According to WC, LaBi2O4Br (P4/mmm, No. 123) (uniaxial strain ∥ [100]: +1.6%) has a total energy per atom referenced to zero strain of 1.661 meV atom⁻¹ and a uniaxial stress (tension positive) of 1.871 GPa.
According to PBEsol, ordered chalcopyrite zinc tin phosphide ((001) in-plane biaxial strain of -1%) has a total energy per atom referenced to zero strain of 1.622 meV atom⁻¹ and a half-trace of the in-plane stress tensor (compression negative) of -1.128 GPa.
At the PBEsol level, HgZnSSe (P3m1, No. 156) ((0001) in-plane biaxial strain of +2%) shows a total energy per atom referenced to zero strain of 5.327 meV atom⁻¹ and a half-trace of the in-plane stress tensor (compression negative) of 1.772 GPa.
At the r2SCAN level, zinc oxide (F-43m, No. 216) (+1.6% biaxial strain in (110), no Poisson relaxation) shows a total energy per atom referenced to zero strain of 6.393 meV atom⁻¹ and a half-trace of the in-plane stress tensor (compression negative) of 5.181 GPa.
At the Stillinger-Weber (force field) level, CdZn3Se2Te2 (Pm, No. 6) (-3.6% biaxial strain in (010), no Poisson relaxation) shows a total energy per atom referenced to zero strain of 35.52 meV atom⁻¹ and a half-trace of the in-plane stress tensor (compression negative) of -6.468 GPa.
According to r2SCAN, ZnPbF6 (R-3, No. 148) (+3% uniaxial deformation along [1-100], cell otherwise fixed) has a total energy per atom referenced to zero strain of 1.712 meV atom⁻¹ and a uniaxial stress (tension positive) of 1.274 GPa.
At the r2SCAN level, Ca2Ta2O7 (Fd-3m) (-1.5% uniaxial strain along [111]) shows a total energy per atom referenced to zero strain of 2.622 meV atom⁻¹ and a uniaxial stress (tension positive) of -4.341 GPa.
At the r2SCAN level, RbTlPdF3Br (Pm, No. 6) ((001) in-plane biaxial strain of +2%) shows a total energy per atom referenced to zero strain of 2.462 meV atom⁻¹ and a half-trace of the in-plane stress tensor (compression negative) of 0.859 GPa.
According to PET-OMAD-S (machine-learned potential), HfTi5Mo2Ga4 (C2/m) (+1.6% biaxial strain in the (001) plane) has a total energy per atom referenced to zero strain of 5.438 meV atom⁻¹ and a half-trace of the in-plane stress tensor (compression negative) of 3.346 GPa.
At the LDA level, AlGaN2 (R3m, No. 160) ((0001) in-plane biaxial strain of -0.8%) shows a total energy per atom referenced to zero strain of 2.355 meV atom⁻¹ and a half-trace of the in-plane stress tensor (compression negative) of -4.040 GPa.
According to HSE06, CaSn2 (P-3m1, No. 164) (uniaxial strain ∥ [11-20]: +3%) has a total energy per atom referenced to zero strain of 3.282 meV atom⁻¹ and a uniaxial stress (tension positive) of 1.145 GPa.
At the EAM (force field) level, TiPt4Al (Cmmm, No. 65) (+3% biaxial strain in (001), no Poisson relaxation) (remark: doubtful: it relaxed to a cell whose proportions differ from the given one's by over 8%) shows a total energy per atom referenced to zero strain of 29.49 meV atom⁻¹ and a half-trace of the in-plane stress tensor (compression negative) of 8.972 GPa.